First-principles data

formula, space group, theory, energy of formation [eV per atom]
strontium thorium nitride (Sr₄ThN₄), "C2/m, #12", r²SCAN, -1.01
intermetallic AmPt, "Cmcm, #63", r²SCAN, -1.01
yttrium bismuth selenide (YBiSe₃), "P2₁/m, #11", r2SCAN+rVV10, -1.28
vanadium ruthenium silicide (VRuSi), "Ima2, #46", r²SCAN, -0.59